{"formula": "(101) Sr₇GeN₆ surface", "sg": "Pbcn", "case": "top layer Sr, then Sr and SrN, from the bulk band edges", "xc": "r2SCAN meta-GGA", "electron affinity (EA) [eV]": 0.67}
{"formula": "(010) bismuth tantalate surface", "sg": "Pnc2", "case": "top layer O, then O and BiTa, from the bulk band edges", "xc": "HSE06 hybrid DFT", "electron affinity (EA) [eV]": 2.92}
{"formula": "Gd(SO4)(OH)", "sg": "P21/c", "case": "(10-1) surface, ending in O (out of O4H2) over O (out of GdO), S, O, Gd (out of GdO), O, O3H2 (out of O4H2) and O, from the bulk band edges", "xc": "HSE06 hybrid DFT", "electron affinity (EA) [eV]": 1.45}
{"formula": "CuIn2PS2", "sg": "I-4m2", "case": "(116) surface, ending in InS over CuP, from the bulk band edges", "xc": "HSE06 hybrid DFT", "electron affinity (EA) [eV]": 4.51}
{"formula": "C14H9CuNO5", "sg": "P21", "case": "(100) surface, ending in H (out of C3H3) over H (out of CH), 2 C (out of C3H2), H, CH2 (out of C3H2), N, C, C (out of CH), C3H2 (out of C3H3) and C, from the bulk band edges", "xc": "HSE06 hybrid DFT", "electron affinity (EA) [eV]": 1.60}
{"formula": "(11-1) Cu₂B₂SeS₃ surface", "sg": "C2", "case": "top layer S, then B, from the bulk band edges", "xc": "HSE06 hybrid DFT", "electron affinity (EA) [eV]": 3.18}
{"formula": "(101) In₂MoO₆ surface", "sg": "P4₂/mnm", "case": "top layer InO, then O, from the bulk band edges", "xc": "HSE06 hybrid DFT", "electron affinity (EA) [eV]": 5.91}
{"formula": "(001) DySI surface", "sg": "Pmmn", "case": "top layer I, then Dy, from the bulk band edges", "xc": "HSE06 hybrid DFT", "remark": "4f levels left out", "electron affinity (EA) [eV]": 3.66}
{"formula": "(130) BaSbO₂Cl surface", "sg": "Cmcm", "case": "top layer Cl, then SbO₂, from the bulk band edges", "xc": "HSE06 hybrid DFT", "electron affinity (EA) [eV]": 1.55}
{"formula": "(010) Y₂MnS₄ surface", "sg": "Cmc2₁", "case": "top layer S, then S and Y, from the bulk band edges", "xc": "HSE06 hybrid DFT", "electron affinity (EA) [eV]": 4.51}
{"formula": "(100) cubic hafnium tungstate surface", "case": "top layer 2 O, then O and W, from the bulk band edges", "xc": "r2SCAN meta-GGA", "electron affinity (EA) [eV]": 4.97}
{"formula": "(021) CoC₄N₂H₄Cl₂ surface", "sg": "Cmmm", "case": "top layer 0.5 Cl (out of C₂Cl), then 2 H, C₂Cl₀.₅ (out of C₂Cl) and CoN₂, from the bulk band edges", "xc": "HSE06 hybrid DFT", "electron affinity (EA) [eV]": 4.11}
{"formula": "(110) ZnGeAsP surface", "sg": "Cc", "case": "top layer a half layer of As, then Zn, from the bulk band edges", "xc": "r2SCAN meta-GGA", "electron affinity (EA) [eV]": 3.62}
{"formula": "(100) Ba₂Cu₂O₃ surface", "sg": "C2/m", "case": "top layer O, then Ba, from the bulk band edges", "xc": "r2SCAN meta-GGA", "electron affinity (EA) [eV]": 1.36}
{"formula": "(110) ordered Mg₀.₂₅Zn₀.₇₅O surface", "sg": "Pmn2₁", "case": "top layer ZnO, then ZnO, ZnO and MgO, from the bulk band edges", "xc": "r2SCAN meta-GGA", "electron affinity (EA) [eV]": 4.50}
{"formula": "(032) CuSnF₆ surface", "sg": "P-1", "case": "top layer 3 F, then CuSn, from the bulk band edges", "xc": "HSE06 hybrid DFT", "electron affinity (EA) [eV]": 5.74}
{"formula": "Ge7Si9", "sg": "P1", "case": "(1-20) surface, ending in Ge4Si4 over Ge3Si5, from the bulk band edges", "xc": "HSE06 hybrid DFT", "electron affinity (EA) [eV]": 3.97}
{"formula": "(110) ZnBeSe₂ surface", "sg": "Pmc2₁", "case": "top layer ZnBeSe₂, then ZnBeSe₂, from the bulk band edges", "xc": "HSE06 hybrid DFT", "electron affinity (EA) [eV]": 2.74}
{"formula": "(10-11) 14H-silicon carbide surface", "case": "top layer Si (out of Si₂C₂), then SiC (out of Si₃C₃), C (out of SiC), Si (out of SiC), Si₂C₂ (out of Si₃C₃) and Si₂C₂, from the bulk band edges", "xc": "HSE06 hybrid DFT", "electron affinity (EA) [eV]": 3.45, "experiment": "SiC (4H, P63mc): electron affinity 3.1 eV"}
{"formula": "(001) ordered Ga₀.₂₅Al₀.₇₅N surface", "sg": "Pm", "case": "top layer AlN, then AlN and AlN, from the bulk band edges", "xc": "HSE06 hybrid DFT", "electron affinity (EA) [eV]": 1.67}
{"formula": "(001) SrGa₂As₂ surface", "sg": "P2/m", "case": "top layer SrGa, then As, from the bulk band edges", "xc": "HSE06 hybrid DFT", "electron affinity (EA) [eV]": 2.61}
{"formula": "Al2SnS4", "sg": "Cccm", "case": "(010) surface, ending in half a plane of Sn over S, from the bulk band edges", "xc": "HSE06 hybrid DFT", "electron affinity (EA) [eV]": 3.10}
{"formula": "(010) CrTi₂O₅ surface", "sg": "P-1", "case": "top layer O, then O and 2 Ti, from the bulk band edges", "xc": "r2SCAN+U", "electron affinity (EA) [eV]": 3.89}
{"formula": "Ag2MgGeTe4", "sg": "I-42m", "case": "(110) surface, ending in Te over 2 Ag, from the bulk band edges", "xc": "r2SCAN+rVV10", "electron affinity (EA) [eV]": 5.24}